Simulation summary

formula, case, method, ground-state Bader charge of P [e], change in P Bader charge relative to the perfect crystal [e]
indium monophosphide (InP), "In_P center, charge +4, atom: P with 5 In at 2.56 to 2.88 Å, 2.9 Å from the defect", DFT (r2SCAN), -0.87, -0.05